DFT results

A Zn atom (with a share of the trapped electrons; neighbours O at 2.01, 2.02 and 2.04 Å; nearest metal Zn at 2.55 Å; 1.87 Å from the defect) at an O vacancy (charge 0; the missing O was bonded to 4 Zn; nearest metals Zn at 1.7 Å, Zn at 1.9 Å, Zn at 1.9 Å, Zn at 3.0 Å and In at 3.4 Å) in amorphous indium gallium zinc oxide with an atomic ratio of In:Ga:Zn = 1:1:4 was studied in LAK ΔSCF on r²SCAN geometries (remark: not checked against measurements; a learned potential made the glass), where its core-level Zn 2p binding-energy shift (relative to its element's mean in the defect-free film) equals -0.15 eV.

Within ωB97X-D3(BJ), gaseous Si(NSi2H6)⁻ (triplet, anion of: (disilylamido)silicon) is found to have a Hirshfeld charge on the central Si atom of -0.42 e, a Hirshfeld charge on the disilylamido ligand of -0.58 e, a Hirshfeld spin population on the central Si atom of 1.63 and a Hirshfeld spin population on the disilylamido ligand of 0.37.

Within r²SCAN+rVV10, the reaction Si-O + H2O → Si-OH + H-O of one molecule with one Si-O bond in amorphous Na$_2$Si$_2$O$_5$ network (at one 1.56 Å bond picked as typical, with the attacked Si bonded to 4 O, and the leaving O to 1 Si and 3 Na at angles of 112°, 113° and 144° to the bond) (remark: this method missed its lab check on reaction energies; a learned potential made the glass; other bonds change too; the search is unsure in glasses with a metal; the attacked bond doesn't fully break; includes a lasting rearrangement of the glass) is found to have a reaction energy (from the free gas and the empty glass, negative if favourable) of 0.04 eV.

Within LAK on r²SCAN geometries, an In atom (bonded to 6 O at 2.07 to 2.28 Å) in amorphous form of In$_2$O$_3$ (defect-free, quenched sample 4) (remark: such values missed their lab check, which had only other elements; a learned potential made the glass) is found to have a quadrupole coupling C_Q of ¹¹⁵In of -190 MHz.

Within HSE06 + Boltzmann transport with a constant relaxation time, Pd7Ga3 (C2/m) (r2SCAN structure, axes b < c < a) (remark: the same calculation in r2SCAN missed its lab check on Hall coefficients for a constant mean free path; so anisotropic that a polycrystal's value can lie far from the mean) is found to have an ordinary weak-field Hall coefficient at 295 K (negative if electron-like) (averaged over directions) of 0.837 ×10⁻¹⁰ m³/C.

Sb incorporated on the Ga sublattice (SbGa) in IGZO (P2/m) (with its cations ordered, net spin 1 μB at charge +1 and 0 μB at charge 0) was studied in HISS (remark: one charge is never the lowest (negative U); this method missed its lab check), where its transition level above valence band (+1/0) equals 3.12 eV and its transition level below conduction band (+1/0) equals 0.92 eV.

A C atom (bonded to 3 H and C; one of 4 alike) of intact adsorbed SiH3(NiPr2) on clean (110) surface of RuAl (coverage 1.00 per nm²) was studied in r²SCAN ΔSCF on r²SCAN+rVV10 geometries (remark: not checked against measurements; at best metastable, as a reacted form is lower; the hole is probably overscreened in this small cell), where its core-level C 1s binding-energy shift (relative to C bonded to 3 H and C in gaseous SiH3(NiPr2), after adding the adsorbate-free surface's work function) equals -0.61 eV and its final-state (screening) part of the C 1s shift (relative to C bonded to 3 H and C in gaseous SiH3(NiPr2), after adding the adsorbate-free surface's work function) equals -1.63 eV.

gaseous Cu(N2)⁻ (singlet, anion of: (dinitrogen)copper) was studied in ωB97X-D3(BJ), where its zero-point energy equals 0.159 eV.

Within r2SCAN, an interstitial Mo atom in amorphous SiOC with 9% C and no H (charge +1, mean over cells' lowest sites) (remark: the glass is a bond-switching model) is found to have a Bader charge of Mo of 1.38 e and a net spin moment of 3 μB.

Within transition-state theory on HSE06-D3(BJ)//r²SCAN+rVV10, the reaction O-[C3H9Si]* + WF6 → O-WF5* + [C3H9Si]F at a full inhibitor layer of (dimethylamino)trimethylsilane (bound by SiMe3(NMe2) + H* → SiC3H9* + C2H7N; 2.8 per nm²) on a-SiO$_2$ with an OH site density of 4.1 sites/nm² (1.45 nm² cell, gas at 10 Pa) (remark: not checked against measurements; one patch of a glass that a learned potential made; the slab has a lower form; with estimated vibrations) is found to have a Arrhenius activation energy of the reaction from the adsorbed state (400 °C) of 1.73 eV, a log10 of the rate constant of the reaction from the adsorbed state in s⁻¹ (400 °C) of -2.3, a log10 of the reverse rate constant in s⁻¹ (400 °C) of 0.0 and a log10 of the reaction probability per collision (400 °C) of -16.0.

Sn incorporated on the Ga sublattice next to a N vacancy (SnGa–VN) in gallium nitride (charge +2, atom: N with 3 Ga at 1.96 to 1.97 Å and 1 Sn at 2.10 Å, 2.1 Å from the defect) was studied in HSE06 ΔSCF on r²SCAN geometries (remark: such values missed their lab check), where its core-level N 1s binding-energy shift (relative to the perfect crystal) equals 0.83 eV.

Within PBEsol + Boltzmann transport with a constant mean free path, Mo$_2$SbS$_2$ (P2$_1$/m) (r2SCAN structure, axes b < a < c) (remark: not checked against measurements) is found to have a transverse orbital magnetoresistance Δρ/ρ (averaged over three axes, with field times mean free path at 100 T nm) of 0.84 %, a transverse orbital magnetoresistance Δρ/ρ (averaged over three axes, with field times mean free path at 1000 T nm) of 33 %, a longitudinal orbital magnetoresistance Δρ/ρ (averaged over three axes, with field times mean free path at 100 T nm) of 0.48 % and a longitudinal orbital magnetoresistance Δρ/ρ (averaged over three axes, with field times mean free path at 1000 T nm) of 15 %.

Within r2SCAN, the (-211) twin boundary in monoclinic HfO2 is found to have a radius of the largest interstitial hole, to the nearest nucleus of 2.21 Å.

LiPtGa2 (Fm-3m) (r2SCAN structure) was studied in r²SCAN + Boltzmann transport with a constant mean free path (remark: not checked against measurements), where its transverse orbital magnetoresistance Δρ/ρ (averaged over three axes, with field times mean free path at 100 T nm) equals 0.96 %, its transverse orbital magnetoresistance Δρ/ρ (averaged over three axes, with field times mean free path at 1000 T nm) equals 23 %, its longitudinal orbital magnetoresistance Δρ/ρ (averaged over three axes, with field times mean free path at 100 T nm) equals 0.90 % and its longitudinal orbital magnetoresistance Δρ/ρ (averaged over three axes, with field times mean free path at 1000 T nm) equals 21 %.

The reaction Si-O + NH3 → Si-NH2 + H-O of one molecule with one Si-O bond in fluorine-doped silicate glass (SiOF) with 7 at% F (Si$_{36}$F$_8$O$_{68}$ supercell) (at one 1.61 Å bond picked for a low transition state, with the attacked Si bonded to 1 F and 3 O, and the leaving O to 2 Si at an angle of 135° to the bond) was studied in r²SCAN+rVV10 (remark: this method missed its lab check on reaction energies; the glass is a bond-switching model), where its reaction energy (from the free gas and the empty glass, negative if favourable) equals 0.12 eV.

Si–Si bond oxidation in Si(SiH$_3$)$_2$(OH)-SiH$_3$ (Si cluster model) by aqueous ClO⁻ (3 further explicit waters, etchant at 1 mol/L, multistep oxidation) was studied in LC-ωPBE-D3(BJ)/SMD//B3LYP-D4 (remark: this method missed its lab check; the change with temperature is unreliable), where its log10 of the Eyring rate per bond in s⁻¹ (80 °C, 1 mol/L of etchant) equals 1.4.

Within r2SCAN, an extra Al atom in amorphous SnO2 (charge +3, mean over cells) (remark: not checked against measurements; a learned potential made the glass; a lower path may be missing) is found to have a barrier to migrate 10 Å from its lowest site of 3.05 eV.

yttrium-doped wurtzite Ga$_{0.75}$Sc$_{0.25}$N (2.08% of cation sites) (stress-free, one quasi-random Ga35Sc12YN48 cell) was studied in r2SCAN (remark: the same calculation in r2SCAN+rVV10 missed its lab check), where its optical permittivity perpendicular to c equals 5.71 and its optical permittivity along c equals 5.84.

the gas-phase ion-pair formation e⁻ + ZrCl(NMe2) → ZrCl⁺ + NMe2⁻ + e⁻ was studied in PBE0-D3(BJ)//ωB97X-D3(BJ) (remark: not checked against measurements; a ground state's spin is unsure), where its thermochemical threshold energy at 0 K equals 10.13 eV.

Within ωB97X-D3(BJ), gaseous TaF5(PH3)⁻ (doublet, anion of: pentafluoro(phosphine)tantalum) is found to have a highest Hirshfeld spin population on one F atom of 0.06 and a Hirshfeld spin population on the phosphine ligand of 0.18.

gaseous OsMe (name: methylosmium) was studied in ωB97M-V//ωB97X-D3(BJ) (remark: not checked against measurements), where its vertical ionization energy equals 7.81 eV, its adiabatic ionization energy equals 7.84 eV and its vertical electron affinity equals 0.93 eV.

Within r²SCAN on r²SCAN+rVV10 geometries, a surface Al atom (bonded to F and 3 O, and to O of the adsorbate; 1.5 Å below the adsorbate-free surface's top heavy atom) beside intact adsorbed acetylacetone (enol) on am-Al$_2$O$_3$ with a surface F concentration of 7.2 at./nm² (coverage 0.90 per nm²) (remark: one small patch, and a learned potential made the glass; the surface is metastable, as it has a lower form) is found to have a Bader charge of Al (ground state) of 2.53 e and a Bader charge of Al (with the core hole, counting its charge) of 2.99 e.

Within PBEsol, cerium-doped HfO$_2$ in the polar Pca2_1 phase, Ce on 6.25% of cation sites ((001) film at -3% biaxial strain, one quasi-random Hf30Ce2O64 cell, single domain, axis 1 the long one and 3 along the polarization as counted from fluorite) (remark: not checked against measurements) is found to have an elastic constant C44 of 93 GPa, an elastic constant C55 of 101 GPa and an elastic constant C66 of 150 GPa.

the reaction WO2F* → WO2* + F* on W(110) was studied in rev-vdW-DF2 (remark: this method missed its lab check), where its activation barrier from the adsorbed reactant equals 1.24 eV.